Calculated properties

Si(110), with one H on each top Si atom versus amorphous HfO2 with 6.7 OH per nm², initial uptake of MoO2Cl2 after the inhibitor (dimethylamino)trimethylsilane (100 Pa; a full layer wherever it stays), precursor at 10 Pa; transition-state theory on HSE06-D3(BJ)//r2SCAN+rVV10 (no better than guessing on published processes) (remark: r2SCAN+rVV10 missed its lab check on sticking probabilities; first steps on ideal surfaces, not a film's selectivity; one patch of a glass that a learned potential made; this approach missed its lab check on selectivity); log10 of the uptake rate on H-terminated Si(110) over that on HfO2 (250 °C): -7.4